r²SCAN on r²SCAN+rVV10 geometries run on Ru(0001) with a quarter monolayer of atomic oxygen adsorbed at hcp hollows in a (2×2) arrangement, Cl atom (bonded to 3 Ru of the surface) of reacted HCl (split into Cl (on Ru) and H (on Ru)), coverage 0.99 per nm² (remark: other products may be lower) finished: Bader charge of Cl (ground state) = -0.41 e, Bader charge of Cl (with the core hole, counting its charge) = 0.00 e, adsorbate's gain of Bader electrons with the core hole (which overstates the charge transfer) = 0.58
r²SCAN on r²SCAN+rVV10 geometries run on bare Si(100), with buckled dimers (p(2×2)), Cl atom (bonded to Si of the surface) of reacted SiMe2Cl2 (split into C2H6ClSi (on Si) and Cl (on Si)), coverage 0.85 per nm² (remark: other products may be lower) finished: Bader charge of Cl (ground state) = -0.77 e, Bader charge of Cl (with the core hole, counting its charge) = -0.04 e, adsorbate's gain of Bader electrons with the core hole (which overstates the charge transfer) = 0.16
r²SCAN on r²SCAN+rVV10 geometries run on clean RuAl(110), Cl atom (bonded to Mo) of intact adsorbed MoOCl4, coverage 1.00 per nm² (remark: at best metastable, as a reacted form is lower) finished: Bader charge of Cl (ground state) = -0.51 e
r²SCAN on r²SCAN+rVV10 geometries run on adsorbate-free W (110) facet, Cl atom (in Cl4Mo; bonded to Mo, and to W of the surface; one of 2 alike) of the adsorbed product of the step MoCl5 → MoCl4* + Cl*, coverage 0.88 per nm² (remark: the product may have lower forms) finished: Bader charge of Cl (ground state) = -0.62 e, Bader charge of Cl (with the core hole, counting its charge) = -0.07 e, adsorbate's gain of Bader electrons with the core hole (which overstates the charge transfer) = 0.70, range of the initial-state Cl 2p3/2 shifts over the like atoms (highest less lowest) = 0.06 eV
r²SCAN on r²SCAN+rVV10 geometries run on clean TiN(100), Cl atom (bonded to Al, and to Ti of the surface) of intact adsorbed AlMe2Cl, coverage 0.86 per nm² (remark: the hole is probably overscreened in this small cell) finished: Bader charge of Cl (with the core hole, counting its charge) = -0.09 e, adsorbate's gain of Bader electrons with the core hole (which overstates the charge transfer) = 0.31